crystal; symmetry; theory; compression modulus [GPa]
Ca2Tl3InN; R3m; r²SCAN; 42